DFT results

gallium nitride GaN, Na dopant on a Ga site, charge 0, spin 1, about Cs symmetry, nucleus: Ga with 4 N at 1.93 to 1.96 Å, 1.96 Å from the atom with the most spin, mean of 2 alike by PBEsol on HSE06 geometries (remark: the isotropic part lacks core polarization) -> isotropic hyperfine parameter a(⁶⁹Ga) -34.8 MHz, axial hyperfine coupling constant b of ⁶⁹Ga (with A∥ = a + 2b) 1.20 MHz
beta-Ga2O3, As dopant on an O site, charge +2, spin 1/2, on the O site with 3 Ga at a mean 1.91 Å, about C1 symmetry, nucleus: Ga with 5 O at 1.91 to 2.07 Å and 1 As at 2.48 Å, 2.48 Å from the atom with the most spin by r2SCAN on HSE06 geometries (remark: this charge is never the stable one; the isotropic part lacks core polarization; in a test radical the isotropic part was over 25% off the all-electron value) -> isotropic hyperfine parameter a(⁶⁹Ga) 212 MHz, axial hyperfine coupling constant b of ⁶⁹Ga (with A∥ = a + 2b) 18.1 MHz